PBEsol predicts that Al₂TaTi in Cmmm has a DOS within ~0.2 eV of EF of 0.648 states/eV per atom, an average Fermi velocity of 4.123 10⁵ m/s, a Voigt–Reuss–Hill shear modulus of 71.16 GPa, a VRH-averaged elastic modulus E of 183.4 GPa, a Hill-averaged Poisson ratio of 0.288 and a longitudinal sound velocity vl (polycrystalline) of 5.719 km/s.
LDA predicts that Ga₂Ti₃HfN₂ in P3m1 (at the lattice parameters of HfV₃Ga₂N₂) has a DOS within ~0.2 eV of EF of 0.342 states/eV per atom.
LDA (VWN) predicts that InCu₇ in Fm3̄m (at the lattice parameters of Pt₇In) has a DOS within ~0.2 eV of EF of 0.262 states/eV per atom.
r2SCAN gives SrCu2Si in P63/mmc a DOS within ~0.2 eV of EF of 0.326 states/eV per atom.
MS-B86bl gives ScLaSe₂ in R3̄m (at the lattice parameters of YScSe₂) a DOS within ~0.2 eV of EF of 0.533 states/eV per atom and an average Fermi velocity of 6.181 10⁵ m/s.
r2SCAN gives Rh₂YGeAs in I4mm a DOS within ~0.2 eV of EF of 0.553 states/eV per atom.
MVS predicts that ReRh3 in P63/mmc has a DOS within ~0.2 eV of EF of 1.115 states/eV per atom.
r2SCAN gives MoHf₂SiC₄ in P3m1 (under uniaxial strain of +2.25% in the [11̄00] direction) a DOS within ~0.2 eV of EF of 0.278 states/eV per atom, a strain energy per atom of 4.223 meV atom⁻¹ and a uniaxial stress (+ tensile, − compressive) of 4.359 GPa.
WC predicts that W₂ScB₆ in P6/mmm (remark: doubtful) has a DOS within ~0.2 eV of EF of 0.369 states/eV per atom.
LDA+SOC predicts that TaZr₃C in Pm3̄m has a DOS within ~0.2 eV of EF of 0.911 states/eV per atom.
PBEsol gives Zn₂LaBaSb₂ in P3̄m1 a DOS within ~0.2 eV of EF of 0.634 states/eV per atom, a Voigt–Reuss–Hill shear modulus of 36.10 GPa, a VRH-averaged elastic modulus E of 87.82 GPa, an elastic constant C11 of 112.0 GPa, an elastic constant C12 of 26.38 GPa and an elastic constant C13 of 32.32 GPa.
HSE06 predicts that InZnRh₂ in P4/mmm (at the lattice parameters of Rh₂ZnAl) has a DOS within ~0.2 eV of EF of 0.228 states/eV per atom and an average Fermi velocity of 8.477 10⁵ m/s.
TM predicts that Co₂ScBSi in I4mm has a DOS within ~0.2 eV of EF of 0.380 states/eV per atom.
SCAN gives TaPt in P4/nmm a DOS within ~0.2 eV of EF of 0.432 states/eV per atom and an average Fermi velocity of 5.978 10⁵ m/s.
OFR2 gives Zr₂S in P6₃/mmc (under uniaxial strain of +0.75% in the [0001] direction) a DOS within ~0.2 eV of EF of 0.443 states/eV per atom, a strain energy per atom of 0.773 meV atom⁻¹ and a uniaxial stress (+ tensile, − compressive) of 1.593 GPa.
HSE06 predicts that Ta2CAs in R3m has a DOS within ~0.2 eV of EF of 0.348 states/eV per atom and an average Fermi velocity of 7.313 10⁵ m/s.